We ran r2SCAN+rVV10 on BiInTe (No. 62) and found that its elongation of the Wulff polyhedron is 1.06, its Wulff shape flatness is 1.359, its Wulff area ratio A_{hkl}/A_total for the dominant form is 46 %, its mean specific surface energy of the Wulff polyhedron is 0.48 J m-2, its ΔE_f (5 nm particle) is -0.167 eV per atom and its sphericity Ψ of the equilibrium particle shape is 0.91.
We ran r2SCAN on CoAl35As36 (No. 164) and found that its calculated bandgap energy is 0.00 eV.
When the (0001) surface plane of NaCuTe (No. 194) is calculated with r2SCAN (remark: may be polar), the surface energy per unit area is 0.73 J m-2.
When Pd5PbSe2 (No. 139) is calculated with r2SCAN+rVV10, the compression modulus is 59 GPa.
We ran r2SCAN on Cu2MgIn2S5 (No. 8) and found that its electronic contribution to the dielectric constant from r2SCAN is 7.29.
When the (1 1 1) surface plane of Ni3B (No. 62) (non-spin-polarized) is calculated with LDA, the work function φ is 5.11 eV.
We ran r2SCAN on the (0 1 0) surface plane of Cu2GeTeS2 (No. 36) and found that its surface energy per unit area is 0.30 J m-2.
We ran r2SCAN+rVV10 on Ga2SiSe (No. 122) (elements: metals) and found that its minimum anti-site pair energy is 1.10 eV.
We ran r2SCAN on Sr2Ni9Ge (No. 65) and found that its enthalpy of formation is -0.08 eV per atom.
We ran r2SCAN on the (3 1 0) surface plane of A15 Ta3Sn and found that its work function φ is 4.12 eV.
When the (03-2) surface of Pd13B2 (P-1) is calculated with r2SCAN, the surface energy per unit area is 1.73 J m-2.
When the (2 2 1) surface plane of Ta3Al2N (No. 213) (slab: large) is calculated with RPBE, the energy of fluorine adsorption with the revised Perdew–Burke–Ernzerhof (RPBE) functional is -2.47 eV.